Computed values

transition-state theory on r²SCAN+rVV10 (no better than guessing on published processes) predicts that the initial uptake of Mo(CO)6 after the inhibitor 1,2,4-triazole (100 Pa; a full layer wherever it stays) on bare W(110) vs. amorphous Si$_3$N$_4$, NH$_2$ and NH densities 4.3 and 4.3 nm⁻² (precursor at 10 Pa) (remark: this method missed its lab check on sticking probabilities; first steps on ideal surfaces, not a film's selectivity; one patch of a glass that a learned potential made; the slab has a lower form; this approach missed its lab check on selectivity; uptake on W(110) may be too high) has a log10 uptake rate on W(110) minus log10 uptake rate on Si$_3$N$_4$ at 150 °C of 11.8.